Task: estimate the harmonic transition-state theory on rev-vdW-DF2 result for the reaction Ti(N(CH3)2)2(NH3)Cl* → Ti(N(CH3)2)2Cl* + NH3* on N/Ti-terminated TiN(100) (remark: this method missed its lab check on barriers; no saddle was found on the path).
Answer: log₁₀ of the forward rate constant k$_{f}$ (s⁻¹) at 200 °C 9.3, log₁₀ of the forward rate constant k$_{f}$ (s⁻¹) at 300 °C 10.0, log₁₀ of the forward rate constant k$_{f}$ (s⁻¹) at 400 °C 10.5 and 300 °C reverse rate constant per site at unit coverages, log10(k/s⁻¹) 9.0

Task: estimate the harmonic transition-state theory on RPBE//rev-vdW-DF2 result for the reaction cyclo[CCCH(O)CHCHCH]* → CCHCHCHCH(C)O* on Ru(10-11).
Answer: log₁₀ of the forward rate constant k$_{f}$ (s⁻¹) at 200 °C 3.4, log₁₀ of the forward rate constant k$_{f}$ (s⁻¹) at 300 °C 5.1, log₁₀ of the forward rate constant k$_{f}$ (s⁻¹) at 400 °C 6.3 and log10 of the reverse rate constant in s⁻¹ at 300 °C 1.3

Task: estimate the harmonic transition-state theory on optB88-vdW//rev-vdW-DF2 result for SiBrCl* → SiBr* + Cl* on the Si-terminated C54-TiSi$_{2}$(111) surface (remark: the same calculation in rev-vdW-DF2 missed its lab check on barriers; the saddle has no imaginary mode on a rigid slab; the surface itself rearranges).
Answer: log₁₀ of the forward rate constant k$_{f}$ (s⁻¹) at 200 °C 6.6, log₁₀ of the forward rate constant k$_{f}$ (s⁻¹) at 300 °C 7.6, log₁₀ of the forward rate constant k$_{f}$ (s⁻¹) at 400 °C 8.3 and 300 °C reverse rate constant per site at unit coverages, log10(k/s⁻¹) 9.5

Q: What does harmonic transition-state theory on r2SCAN+rVV10//rev-vdW-DF2 give for CH$_{3}$N(CH$_{2}$)CH$_{2}$CH$_{2}$N(CH$_{3}$)CH$_{3}$(ads) → CH$_{3}$N(CH$_{3}$)CH$_{2}$CH$_{2}$NCH$_{3}$(ads) + CH$_{2}$(ads) on CoSi$_{2}$(111) with Si termination (remark: the same calculation in rev-vdW-DF2 missed its lab check on barriers)?
A: The log₁₀ of the forward rate constant k$_{f}$ (s⁻¹) at 200 °C is 8.2, the log₁₀ of the forward rate constant k$_{f}$ (s⁻¹) at 300 °C is 9.1, the log₁₀ of the forward rate constant k$_{f}$ (s⁻¹) at 400 °C is 9.8 and the 300 °C reverse rate constant per site at unit coverages, log10(k/s⁻¹) is 1.8.

Q: What does harmonic transition-state theory on rev-vdW-DF2 give for the reaction Rh(acac)* → Rh* + acac* on Al/Rh-terminated RhAl(110) (acac: acetylacetonate) (remark: this method missed its lab check on barriers; an earlier saddle may be higher)?
A: The log₁₀ of the forward rate constant k$_{f}$ (s⁻¹) at 200 °C is 2.1, the log₁₀ of the forward rate constant k$_{f}$ (s⁻¹) at 300 °C is 4.2, the log₁₀ of the forward rate constant k$_{f}$ (s⁻¹) at 400 °C is 5.6 and the 300 °C reverse rate constant per site at unit coverages, log10(k/s⁻¹) is 7.1.

Task: estimate the harmonic transition-state theory on rev-vdW-DF2 result for the surface reaction Ir(CH$_{2}$CHCH$_{2}$)(CO)$_{2}$_ads → Ir(CO)$_{2}$_ads + CH$_{2}$CHCH$_{2}$_ads over Ir(111) (remark: this method missed its lab check on barriers).
Answer: log₁₀ of the forward rate constant k$_{f}$ (s⁻¹) at 200 °C 4.9, log₁₀ of the forward rate constant k$_{f}$ (s⁻¹) at 300 °C 6.3, log₁₀ of the forward rate constant k$_{f}$ (s⁻¹) at 400 °C 7.3 and 300 °C reverse rate constant per site at unit coverages, log10(k/s⁻¹) 5.3

Task: estimate the harmonic transition-state theory on rev-vdW-DF2 result for the reaction Ni(CH2CHCH2)(Cp)* + O* → Ni(CH2CHCH)(Cp)* + OH* on Ni(111) (remark: this method missed its lab check on barriers).
Answer: log10 of the forward rate coefficient in s⁻¹ per surface site at 200 °C, for unit coverages of the reactants 2.6, log10 of the forward rate coefficient in s⁻¹ per surface site at 300 °C, for unit coverages of the reactants 4.3, log10 of the forward rate coefficient in s⁻¹ per surface site at 400 °C, for unit coverages of the reactants 5.5 and 300 °C reverse rate constant per site at unit coverages, log10(k/s⁻¹) -7.4

Q: What does harmonic transition-state theory on rev-vdW-DF2 give for the reaction Hf(N(CH3)2)2N* → Hf(N(CH3)2)N* + N(CH3)2* on Hf/N-terminated HfN(100) (remark: this method missed its lab check on barriers; the saddle has no imaginary mode on a rigid slab; the program warned about an electronic state)?
A: The log₁₀ of the forward rate constant k$_{f}$ (s⁻¹) at 200 °C is -1.6, the log₁₀ of the forward rate constant k$_{f}$ (s⁻¹) at 300 °C is 0.9 and the log₁₀ of the forward rate constant k$_{f}$ (s⁻¹) at 400 °C is 2.7.

Task: estimate the harmonic transition-state theory on r2SCAN+rVV10//rev-vdW-DF2 result for the reaction CO* → C* + O* on Si-terminated PtSi(011) (axes b < a < c) (remark: the same calculation in rev-vdW-DF2 missed its lab check on barriers; the surface itself rearranges; a much lower path may exist).
Answer: log₁₀ of the forward rate constant k$_{f}$ (s⁻¹) at 200 °C -13.4, log₁₀ of the forward rate constant k$_{f}$ (s⁻¹) at 300 °C -9.0, log₁₀ of the forward rate constant k$_{f}$ (s⁻¹) at 400 °C -6.0, 300 °C reverse rate constant per site at unit coverages, log10(k/s⁻¹) -1.6 and common logarithm of the reaction probability per molecule striking the surface from the gas at 300 °C -18.0

Task: estimate the harmonic transition-state theory on rev-vdW-DF2 result for HCHO(a) → CH$_{2}$(a) + O(a) on CoAl(110)-Al/Co (remark: this method missed its lab check on barriers).
Answer: log₁₀ of the forward rate constant k$_{f}$ (s⁻¹) at 200 °C 7.5, log₁₀ of the forward rate constant k$_{f}$ (s⁻¹) at 300 °C 8.5, log₁₀ of the forward rate constant k$_{f}$ (s⁻¹) at 400 °C 9.2, 300 °C reverse rate constant per site at unit coverages, log10(k/s⁻¹) 2.0 and common logarithm of the reaction probability per molecule striking the surface from the gas at 300 °C 0.0

Task: estimate the harmonic transition-state theory on RPBE//rev-vdW-DF2 result for the reaction SiH2I* → SiH2* + I* on Ni-terminated δ-Ni2Si(100) (axes b < a < c) (remark: a pose with a barely broken bond is lower).
Answer: log₁₀ of the forward rate constant k$_{f}$ (s⁻¹) at 200 °C 8.4, log₁₀ of the forward rate constant k$_{f}$ (s⁻¹) at 300 °C 9.2 and log₁₀ of the forward rate constant k$_{f}$ (s⁻¹) at 400 °C 9.8

Task: estimate the harmonic transition-state theory on r2SCAN+rVV10//rev-vdW-DF2 result for the reaction CH3* → CH2* + H* on Al-terminated θ-CuAl2(001) precovered with 8.2 CH3 per nm² (1.46 nm² cell) (remark: the same calculation in rev-vdW-DF2 missed its lab check on clean surfaces' barriers; the surface itself rearranges; the layer rearranges into a higher form than its reference, and a lower one may exist).
Answer: log₁₀ of the forward rate constant k$_{f}$ (s⁻¹) at 200 °C -4.7, log₁₀ of the forward rate constant k$_{f}$ (s⁻¹) at 300 °C -1.6, log₁₀ of the forward rate constant k$_{f}$ (s⁻¹) at 400 °C 0.6 and 300 °C reverse rate constant per site at unit coverages, log10(k/s⁻¹) -0.4